monoclinic Ca2Cd3Cu2 (C2/m) was studied in PET-OMat-S (machine-learned potential) (remark: without LO-TO splitting), where its highest zone-center phonon equals 175 cm⁻¹.

trigonal Sc2In3YN6 (P3m1) was studied in DFT-PBEsol (remark: without LO-TO splitting), where its highest zone-center phonon equals 598 cm⁻¹.